DFT results

In2TeSe (space group Cm)
functional: PBE+D3(BJ)
volume: 32 Å³ per atom

Sn4PtTe10 (space group P-3m1), at a pressure of 2 GPa
functional: rev-vdW-DF2
volume: 29 Å³ per atom